Calculated properties

cubic MgTi3N4 [Pm-3m] by OFR2 -> formation enthalpy -1.75 eV per atom
rhombohedral Zr6SiBr12 [R-3], (10-11) facet by the study of adsorption in HSE06 (starting from r2SCAN+rVV10's structures) -> H adsorption energy (HSE06) -0.56 eV
TiO2 [Pbca] by DFT-r2SCAN -> calculated bandgap energy 2.54 eV; vs measured: TiO2 (phase not stated): band gap = 3.0 eV (bulk)
orthorhombic Fe2Cu2Si [Cmcm] by DFT-r2SCAN -> bulk modulus 177 GPa
GeS2 [P42/nmc] by DD-RSH-CAM with spin-orbit coupling -> calculated bandgap energy 2.80 eV; vs measured: GeS2 (amorphous): optical gap = 3.15 eV
orthorhombic Rb4CaY2HfO8 [Cmce] by DFT-HSE06 -> calculated bandgap energy 5.19 eV
trigonal ThSi2N2 [P-3m1] by r2SCAN+D4 -> net spin moment 0.00 μB/atom
trigonal Ba2CaTe3 [P-3m1] by r2SCAN+rVV10 -> density 4.92 g cm⁻³, formation energy with respect to competing phases 24 meV per atom, cohesive energy per atom 4.39 eV per atom